First-principles data

Cu3Sc3GeSi2 (P-62m) by r²SCAN -> ρ (I ∥ a) at 300 K 45 μΩ-cm, electrical resistivity along the c axis at 300 K 17 μΩ-cm
CuGeAsTe (R3m) by PBEsol + SOC -> ρ (I ∥ a) at 300 K 48 μΩ-cm, electrical resistivity along the c axis at 300 K 65 μΩ-cm
Tl2PdEu (Cmcm) by GGA-PBEsol -> ρ (I ∥ a) at 300 K 25 μΩ-cm, electrical resistivity along the c axis at 300 K 28 μΩ-cm
HfY3N4 (Cmmm) by PBEsol + SOC -> ρ (I ∥ a) at 300 K 14 μΩ-cm, electrical resistivity along the b axis at 300 K 15 μΩ-cm, electrical resistivity along the c axis at 300 K 14 μΩ-cm
PtMg2Si (P63/mmc) by PBEsol + SOC -> ρ (I ∥ a) at 300 K 10 μΩ-cm, electrical resistivity along the c axis at 300 K 89 μΩ-cm
Ga10NiLa2 (I4/mmm) by r²SCAN -> ρ (I ∥ a) at 300 K 22 μΩ-cm, electrical resistivity along the c axis at 300 K 73 μΩ-cm
Pd2Nb (Immm) by r²SCAN -> ρ (I ∥ a) at 300 K 10 μΩ-cm, electrical resistivity along the b axis at 300 K 11 μΩ-cm, electrical resistivity along the c axis at 300 K 21 μΩ-cm
Ni4Pr3Ge4 (Immm) by r²SCAN -> ρ (I ∥ a) at 300 K 48 μΩ-cm, electrical resistivity along the b axis at 300 K 50 μΩ-cm, electrical resistivity along the c axis at 300 K 71 μΩ-cm
HoAuIn (P-62m) by r²SCAN -> ρ (I ∥ a) at 300 K 110 μΩ-cm, electrical resistivity along the c axis at 300 K 17 μΩ-cm
Sc4Sb3Se (Cmmm) by r²SCAN -> ρ (I ∥ a) at 300 K 23 μΩ-cm, electrical resistivity along the b axis at 300 K 21 μΩ-cm, electrical resistivity along the c axis at 300 K 23 μΩ-cm
GaZr2Ge3 (Amm2) by r²SCAN -> ρ (I ∥ a) at 300 K 27 μΩ-cm, electrical resistivity along the b axis at 300 K 13 μΩ-cm, electrical resistivity along the c axis at 300 K 38 μΩ-cm
FeB-type HfSi (Pnma) by PBEsol + SOC -> ρ (I ∥ a) at 300 K 24 μΩ-cm, electrical resistivity along the b axis at 300 K 23 μΩ-cm, electrical resistivity along the c axis at 300 K 27 μΩ-cm